HSE06 gives TiNb2C (space group P63/mmc) a N(E) within ~0.2 eV of E_F of 0.823 states/eV per atom.